Calculated properties

According to r²SCAN, Zr₂Co₂PbTe (I-42d) has a density of 9.24 g/cm³, an energy above competing phases of -32 meV/atom and a cohesive energy of 4.84 eV/atom.